Compound	Symmetry	System	Theory	Remark	Result
NiAu₂Zn	No. 99	(110) facet, 4.0 Å slab	DFT (PBEsol)	-	surface energy σ 1.34 J/m²
AuCu₃	No. 194	Cu_Au⁰ defect, calculated in a cell of 24 atoms	HSEsol	doubtful	density of states N(E) averaged over approximately E_F ± 0.4 eV 0.256 states/eV per atom
K₂BaCd₂Te₄	No. 12	-	DFT (PBEsol)	-	min. internuclear distance 2.761 angstrom
PdSe2	Pa-3	Hf substituting for Pd, 1 in 8	DFT (r2SCAN)	-	substitutional energy -1.70 eV
BeHg₅Te₆	No. 8	(010) facet, 6.7 Å slab	hybrid DFT (HSE06)	-	calculated direct band gap 1.715 eV
Ru₄PdSi₅	No. 123	(101) facet, 11.4 Å slab	hybrid DFT (HSE06)	-	E_vac − E_F 4.58 eV
InAl7As8	Pmm2	neutral As vacancy (site 5 of 6), 32-atom cell	r2SCAN+rVV10	doubtful	net spin magnetisation per cell 1 Bohr magnetons
ScTiO	No. 129	(110) facet, 4.4 Å slab	SevenNet-l3i5 (machine-learned potential)	-	surface energy σ 0.65 J/m²
TiTa₂W₂Mo₄	No. 12	(100) facet, 6.4 Å slab	DFT (r2SCAN)	-	density of states N(E) averaged over approximately E_F ± 0.2 eV 0.788 states/eV per atom
FeNi₆	No. 139	(100) facet, 3.7 Å slab	DFT (PBEsol)	-	density of states N(E) averaged over approximately E_F ± 0.2 eV 1.467 states/eV per atom; spin polarization ratio near the Fermi energy -75.57 %; highest spin magnetic moment among all atomic sites 2.793 Bohr magnetons
CdAlBiTe	No. 160	-	DFT (r2SCAN)	-	lattice parameter along the a axis 4.548 angstrom; cell length c 22.49 angstrom
ordered ScP₀.₅As₀.₅	No. 194	-	DFT (r2SCAN)	-	density of states N(E) averaged over approximately E_F ± 0.2 eV 0.132 states/eV per atom